[r²SCAN] cubic NiAl in Pm-3m, #221, isotropic in-plane tensile strain, (100) orientation, out-of-plane lattice spacing optimized (remark: past the first instability in r2SCAN): distance between the Ni-Ni neighbours that the load stretches most (at 8% biaxial strain) = 3.089 Å, distance between the Ni-Ni neighbours that the load stretches most (at 10% biaxial strain) = 3.146 Å, distance between the Ni-Ni neighbours that the load stretches most (at 12% biaxial strain) = 3.204 Å, distance between the Ni-Ni neighbours that the load stretches most (at 14% biaxial strain) = 3.261 Å, distance between the Ni-Ni neighbours that the load stretches most (at 16% biaxial strain) = 3.318 Å, distance between the Ni-Ni neighbours that the load stretches most (at 18% biaxial strain) = 3.375 Å
[r²SCAN] NiSi in Pnma, MnP-type structure, axes b < a < c, in uniaxial strain normal to (100), lateral lattice held: distance between the Ni-Ni neighbours that the load stretches most (at 15% tensile strain) = 3.015 Å, distance between the Ni-Ni neighbours that the load stretches most (at 18% tensile strain) = 3.089 Å, distance between the Ni-Ni neighbours that the load stretches most (at 21% tensile strain) = 3.164 Å, distance between the Ni-Ni neighbours that the load stretches most (at 24% tensile strain) = 3.240 Å, distance between the Ni-Ni neighbours that the load stretches most (at 27% tensile strain) = 3.317 Å